Calculated properties

r²SCAN+rVV10 run on isolated slab with 6 metal-atom layers built from bulk P21/c HfO2 in the (-111) orientation, adsorbate-free, 2 Nd substituted for Hf and 1 O removed per 44 Å² cell, Nd at the film center (remark: not checked against measurements) finished: solution energy (taking up hexagonal Nd2O3 and giving off monoclinic HfO2) = 0.990 eV per Nd, magnitude of the change on doping in the vacuum-level step = 0.44 eV